compound	space group	case	theory	remark	result	experiment
arsenic monoselenide (AsSe)	C2/c, monoclinic	at 4.5 gigapascals	vdW-DF-C09	doubtful: the gap is so narrow that the bands may be crossed or inverted	theoretical direct band gap 0.399 eV	-
Y₃PdLi₂	P4/mmm, tetragonal	-	PET-OMat-S (machine-learned potential)	without LO-TO splitting	ω_max(Γ) 314 cm-1	-
MgTi₂O₄	Fd3̄m, cubic	(111)-plane biaxial strain: -2.4%	r2SCAN	-	lattice constant a 8.399 Å; mass density 4.133 g/cm^3; nearest-neighbor distance averaged over all atoms 1.960 Å; distance from titanium to the closest atom in its first coordination shell 2.032 Å; d_max from Ti to its first coordination shell 2.040 Å; out-of-plane strain ε_⊥ for the (111) orientation 2.478 %	unstrained MgTi2O4 (spinel, Fd-3m): a = 8.474 Å (powder), density = 4.05 g/cm³ (pycnometry)
Ti₅MoCu₄	P4/mmm, tetragonal	in the Ti₅MoRu₄ lattice	vdW-DF-C09	-	average DOS within approximately ±0.2 eV of the Fermi level 1.105 states/eV per atom; spin polarisation near the Fermi level 4.63 %; maximum local spin moment 0.647 μ_B	-
carbonyl sulfide (COS)	R3m, rhombohedral	at 4.5 gigapascals	HSE06+D3	-	volume per atom 16.4 Å3/atom	-
ScAgTe₂	P3m1, trigonal	-	MACE-MPA-0 (machine-learned potential)	-	volume per atom 29.8 Å3/atom	-
FeCu9Zn2	P4/mmm	-	PBEsol	-	formation enthalpy 0.02 eV/atom	-
C₄H₄O₂	P1̄, triclinic	at 1 gigapascals	DSH	-	theoretical direct band gap 7.462 eV	-
PuGe₃	Pm3̄m, cubic	-	OFR2	not the ground state	average DOS within approximately ±0.4 eV of the Fermi level 0.960 states/eV per atom; maximum local spin moment 4.792 μ_B	-
Mn3NiS6	R-3	-	PET-OMat-S (machine-learned potential)	-	Hill-averaged shear modulus G_H 38.30 GPa; modulus of elasticity (Hill average) 93.21 GPa; C11 129.0 GPa; C12 23.19 GPa; C13 27.79 GPa; C33 85.26 GPa	-
PbZrN₂	R3̄m, rhombohedral	-	SevenNet-0 (machine-learned potential)	-	Hill-averaged shear modulus G_H 50.42 GPa; modulus of elasticity (Hill average) 136.2 GPa; C11 271.2 GPa; C12 134.7 GPa; C13 94.28 GPa; C33 204.0 GPa	-
ordered AlSe₀.₅S₀.₅	-	sheet, in the Ga₂SeS lattice	GLLB-SC	-	electron effective mass m* 0.58 m0	-
Cu4Cd2SnSiS2Se6	Cm	+3% uniaxial strain along [001]	HSE06	-	volume per atom 23.1 Å3/atom	-
PtIrNi	P3m1	-	r2SCAN+rVV10	-	magnetic moment 0.58 μ_B/atom	-
Ca₂Ni₃As	R3̄m, rhombohedral	-	PET-OMat-S (machine-learned potential)	without LO-TO splitting	ω_max(Γ) 233 cm-1	-
HfZrTaSe₆	P3m1, trigonal	(0001)-plane biaxial strain: +0.5%	OFR2	-	average DOS within approximately ±0.2 eV of the Fermi level 0.323 states/eV per atom	-